{"compound": "SrCuS2O6", "space_group": "P21", "method": "r²SCAN", "largest atomic moment [μB]": 0.49, "magnetisation [T]": 0.00, "lead of parallel spins over the best other order [meV per magnetic atom]": -5}
{"compound": "NiBF6", "space_group": "P-1", "method": "r²SCAN+U", "remark": "the magnetic order is undecided", "largest atomic moment [μB]": 1.72, "magnetisation [T]": 0.13, "lead of parallel spins over the best other order [meV per magnetic atom]": 0.0}
{"compound": "Cr3CaCs4I12", "space_group": "Im-3", "method": "r²SCAN+rVV10", "largest atomic moment [μB]": 3.74, "magnetisation [T]": 0.18, "lead of parallel spins over the best other order [meV per magnetic atom]": 22}
{"compound": "Ti2MnF9", "space_group": "P-3m1", "method": "r²SCAN", "remark": "the magnetic order is undecided", "largest atomic moment [μB]": 4.20, "magnetisation [T]": 0.38, "size of the spin polarisation at Fermi level [%]": 100, "lead of parallel spins over the best other order [meV per magnetic atom]": 0.0}
{"compound": "NiTi3N4", "space_group": "P21/m", "method": "r²SCAN", "remark": "the magnetic order is undecided", "largest atomic moment [μB]": 0.77, "magnetisation [T]": 0.00, "size of the spin polarisation at Fermi level [%]": 0.00, "lead of parallel spins over the best other order [meV per magnetic atom]": -2}
{"compound": "VO2", "space_group": "Cmcm", "method": "r²SCAN+U", "largest atomic moment [μB]": 1.47, "magnetisation [T]": 0.00, "lead of parallel spins over the best other order [meV per magnetic atom]": -9}
{"compound": "Ru2ZrO7", "space_group": "P2/c", "method": "r²SCAN+rVV10", "largest atomic moment [μB]": 1.18, "magnetisation [T]": 0.00, "lead of parallel spins over the best other order [meV per magnetic atom]": -124}
{"compound": "CoCO3F", "space_group": "P2/m", "method": "r²SCAN+U+rVV10", "remark": "the magnetic order is undecided", "largest atomic moment [μB]": 2.65, "magnetisation [T]": 0.44, "lead of parallel spins over the best other order [meV per magnetic atom]": 0.0}